Formula  Symmetry  System  Functional  Result
rhombohedral Cl6LiPb2Rb  #146  -  r2SCAN+rVV10  volume per atom 29.6 Å3/atom
monoclinic Cs3NpTe6Y2  #12  -  r2SCAN+rVV10 shifted to the HSE06 gap  refractive index at 589 nm nearly normal to the ab plane 2.56; refractive index at 589 nm in a direction 33° from the a axis 2.77; refractive index at 589 nm in a direction 33° from the b axis 3.00
ScP  P63/mmc  -  r2SCAN meta-GGA  R at λ = 450 nm 40 %; R at λ = 550 nm 40 %; R at λ = 633 nm 42 %; R at λ = 650 nm 42 %
γ-LiO5V2  -  -  r2SCAN+U  mh* along b 21 m0
monoclinic BiBr4Rb  #15  -  r2SCAN shifted to the HSE06 gap+SOC  direct absorption edge (α = 1 μm⁻¹) 3.05 eV; calculated onset energy in excess of the band gap Eg 0.06 eV; direct absorption edge (α = 10 μm⁻¹) 3.07 eV; linear absorption coefficient (direct transitions, 589 nm) 0.00 per μm; ideal solar cell efficiency for a 0.5 μm thick absorber with direct absorption only 4.0 %
C12H8N2O4Zn  Fdd2  -  r2SCAN+rVV10  incompressibility 16 GPa
triclinic CoLi3O3  #2  -  r2SCAN+U  calculated band gap 1.99 eV
tetragonal CuIrRh6  #123  Ir-193 Moessbauer spectrometry  r2SCAN meta-GGA  isomer shift (IS) at the Ir site relative to Ir metal 0.75 mm/s